formula	space group	system	theory	WF [eV]
BaPdPtSn2	P4/nmm, #129	(001) facet, terminated by Sn over 2 Pd	r²SCAN	4.49
Mn2Co21B6	Fm-3m, #225	(110) facet, terminated by Mn2Co7B2 over Co	r²SCAN	4.53